Calculated properties

Ta₇Ir₆ [R-3m], Zr substitutional on Ta (15-fold site), 1 out of 28
functional: PBEsol
substitution energy: -0.3 eV

MnP-type ZrTe [Pnma], (110) surface, 5.0 Å film
functional: r2SCAN+D3(BJ)-ATM+SOC
density of states within about 0.2 eV of the Fermi level: 1.037 states/eV per atom